According to MS2, the (100) face of InAl4P2As3 (space group Imm2) (t_film = 4.0 Å) (remark: doubtful: it includes the strain energy of another functional's geometry) has a specific surface energy of 0.70 J m⁻².
According to rev-vdW-DF2, the (100) face of La2PdZn (space group P21/m) (t_film = 11.1 Å) (remark: doubtful: it includes the strain energy of another functional's geometry) has a specific surface energy of 0.83 J m⁻².
At the r2SCAN level, the (100) face of AgIn8 (space group I4/mmm) (t_film = 4.9 Å) shows a specific surface energy of 0.48 J m⁻².
According to PBEsol, the (11-20) face of NaInSe2 (space group R-3m) (t_film = 6.0 Å) has a specific surface energy of 0.49 J m⁻².
According to r2SCAN+rVV10, the (100) face of CaPtGe (space group Imm2) (t_film = 6.5 Å) (remark: doubtful: it includes the strain energy of another functional's geometry) has a specific surface energy of 1.33 J m⁻².
According to HSE06, the (100) face of Cu2InAlTe4 (space group I-42m) (t_film = 12.2 Å) has a specific surface energy of 0.51 J m⁻².
According to r2SCAN+rVV10, the (10-10) face of Mn2AlO6 (space group P-31m) (t_film = 16.3 Å) has a specific surface energy of 2.33 J m⁻².
At the r2SCAN+SOC level, the (101) face of Ag7Cu3 (space group P4/mmm) (t_film = 8.5 Å) (remark: doubtful: it includes the strain energy of another functional's geometry) shows a specific surface energy of 1.26 J m⁻².
According to HSE06, the (100) face of FeSO4 (space group Pmn21) (t_film = 11.9 Å) (remark: not the ground state) has a specific surface energy of 0.35 J m⁻².
According to r2SCAN, the (010) face of CaZnAs (space group C2/m) (t_film = 4.2 Å) has a specific surface energy of 0.71 J m⁻².
According to r2SCAN, the (0001) face of CrAl3 (space group P63/mmc) (t_film = 9.1 Å) (remark: doubtful) has a specific surface energy of 1.11 J m⁻².
According to PBEsol, the (100) face of KCeSe4 (space group P4/nbm) (t_film = 12.5 Å) has a specific surface energy of 0.55 J m⁻².
According to r2SCAN, the (100) face of YZrBi (space group P4/nmm) (t_film = 4.3 Å) has a specific surface energy of 1.26 J m⁻².
According to vdW-DF2, the (010) face of Ca2PdCuAl4 (space group Amm2) (t_film = 4.2 Å) (remark: doubtful: it includes the strain energy of another functional's geometry) has a specific surface energy of 0.87 J m⁻².
At the PBEsol level, the (11-20) face of CaYRh4Sn2 (space group P-6m2) (t_film = 11.1 Å) shows a specific surface energy of 1.40 J m⁻².
According to optB88-vdW, the (010) face of Cu2HgGeS3Te (space group Cm) (t_film = 4.0 Å) (remark: doubtful: it includes the strain energy of another functional's geometry) has a specific surface energy of 0.49 J m⁻².
According to r2SCAN, the (11-20) face of Pt2AgCu4 (space group R3m) (t_film = 4.0 Å) has a specific surface energy of 1.81 J m⁻².
According to LDA, the (100) face of Mg2MnSe3 (space group Imm2) (t_film = 6.3 Å) (remark: not the ground state; doubtful: it includes the strain energy of another functional's geometry) has a specific surface energy of 0.64 J m⁻².
At the PBEsol level, the (110) face of Pt2Au (space group I4/mmm) (t_film = 9.9 Å) shows a specific surface energy of 1.90 J m⁻².
At the r2SCAN level, the (100) surface of SrRh2Sn2 (space group I4/mmm) (8.8 Å film) shows a specific surface energy of 1.14 J m⁻².
At the MS2 level, the (010) face of Ga2AlPAs2 (space group Imm2) (t_film = 5.9 Å) (remark: doubtful: it includes the strain energy of another functional's geometry) shows a specific surface energy of 0.78 J m⁻².
According to HSE06, the (010) face of Ta2NiGe (space group P21/m) (t_film = 7.2 Å) (remark: doubtful: it includes the strain energy of another functional's geometry) has a specific surface energy of 2.70 J m⁻².
According to PBEsol, the (100) face of Pb4SnS5 (space group I4/m) (t_film = 18.6 Å) (remark: doubtful: the cells may differ in a second way, such as a distortion that only some of them made, so their differences needn't come from the stated change) has a specific surface energy of 0.36 J m⁻².
At the r2SCAN+SOC level, the (110) face of ordered Ta0.5Nb0.5Mo (space group P4/mmm) (t_film = 6.8 Å) shows a specific surface energy of 2.93 J m⁻².
At the HISS level, the (10-11) face of Zr2N2Se (space group P63/mmc) (t_film = 9.2 Å) (remark: doubtful: it includes the strain energy of another functional's geometry) shows a specific surface energy of 1.83 J m⁻².
According to r2SCAN, the (100) face of LaCu2P2 (space group I4/mmm) (t_film = 11.6 Å) has a specific surface energy of 1.19 J m⁻².
According to HSE06, the (10-10) face of FePt5 (space group P-62m) (t_film = 4.1 Å) (remark: doubtful: it includes the strain energy of another functional's geometry) has a specific surface energy of 2.00 J m⁻².
At the SevenNet-l3i5 (machine-learned potential) level, the (100) face of LaCo2Ga5 (space group Immm) (t_film = 6.0 Å) shows a specific surface energy of 1.08 J m⁻².
According to PET-OMAD-S (machine-learned potential), the (100) face of BaCaCdAsBi (space group Cmc21) (t_film = 9.1 Å) has a specific surface energy of 0.63 J m⁻².
According to rigid-ion Morse (force field), the (100) face of Zr2TiO6 (space group P42/mnm) (t_film = 7.1 Å) has a specific surface energy of 2.29 J m⁻².
At the PBEsol level, the (101) face of CaZn4Al2 (space group I4/mmm) (t_film = 12.3 Å) shows a specific surface energy of 0.93 J m⁻².
At the CHGNet 0.3.0 (machine-learned potential) level, the (110) surface of In2NAs (space group Pmc21) (13.5 Å film) shows a specific surface energy of 0.19 J m⁻².